Calculated properties

compound	symmetry	system	functional	remark	result
MoSSe	Pnnm	sheet, 2 layers	rVV10	-	ionization potential 5.37 eV
Ir₂B₃	No. 194	-	r2SCAN	-	density of states within about 0.2 eV of the Fermi energy 0.212 states/eV per atom
diplatinum silicide	No. 157	tin-for-platinum substitution (SnPt) (11-fold site), 1 in every 18 substituted	optB86b-vdW	doubtful: it includes the strain energy of another functional's geometry	energy of substitution 1.59 eV
ScAu₈Ag₂	No. 12	-	PBEsol	without LO-TO splitting	highest-frequency Γ mode without LO–TO splitting 231 1/cm
TiMoCN	P63mc	neutral N vacancy, 32-atom cell	HISS	-	total spin magnetic moment of the cell 9.071 Bohr magnetons; largest local spin magnetic moment μ_spin 0.756 Bohr magnetons
Ba₃Fe₂O₅Br₂	No. 199	fluorine-for-oxygen substitution (FO) (4-fold site), 1 in every 10 substituted	PBEsol	not the ground state	total spin magnetic moment of the cell 19 Bohr magnetons; largest local spin magnetic moment μ_spin 3.524 Bohr magnetons
BaMg₆Ag₄	No. 187	-	r2SCAN	-	mean atomic volume 22.7 Å^3/atom
SrLa₂	No. 139	(110) surface plane, d_slab = 7.9 Å	PBEsol	-	density of states within about 0.2 eV of the Fermi energy 1.642 states/eV per atom
molybdenum(IV) oxide	-	slab cut parallel to the (111) plane, approx. thickness 8 Å, S instead of the outermost O	MGGAC	doubtful	electron affinity χ 5.87 eV
ZrInSeS	No. 160	(11-20) surface plane, d_slab = 3.6 Å	r2SCAN	-	density of states within about 0.2 eV of the Fermi energy 0.483 states/eV per atom
Pt7AlGe2	I4/mmm	Sb substituting for Ge, 1 in 6	optB88-vdW	doubtful: it includes the strain energy of another functional's geometry	energy of substitution 0.64 eV
Sc₂W₂C₃	No. 12	(110) surface plane, d_slab = 9.1 Å	r2SCAN	-	⟨d_NN⟩ 2.092 Å; slab thickness d between the centres of the outermost atoms 8.162 Å; minimum atomic pair distance r_min 1.999 Å